DFT results

Cu3VTe2Se2 in Cmm2
functional: r2SCAN
calculated band gap: 0.70 eV

CaGe4O9 in P321
functional: HSE06
calculated band gap: 5.12 eV

SbSe2 in C2/m
functional: DD-r2SCANH with spin-orbit coupling
calculated band gap: 1.11 eV

Ra3GeO5 in I4/mcm
functional: HSE06
calculated band gap: 3.79 eV

Al10Si2O19 in Cmc21
functional: HSE06
calculated band gap: 5.36 eV

mercury zinc telluride (Hg3ZnTe4) in I-42m
functional: HSE06
calculated band gap: 0.47 eV

GaTaO3 in C2/m
functional: HSE06
calculated band gap: 3.06 eV

stannite Cu2CdGeSe4 in I-42m
functional: HSE06
calculated band gap: 0.85 eV
measured: band gap = 1.2 eV (α, stannite type)